First-principles data

outward diffusion of O at the Rh(100) surface, the most weakly bound atom of an adsorbed layer of 10.4 O atoms/nm² (6 per cell), with the others left on the surface, from its most stable site 2.15 to 4.3 Å deep to that up to 2.15 Å deep by BEEF-vdW on rescaled rev-vdW-DF2 geometries (remark: not checked against measurements; the layer reconstructs the surface, and other reconstructions may be lower; not the effective barrier, as the route passes a lower minimum that would trap the atom) => E_TS − E_IS without zero-point energy 1.01 eV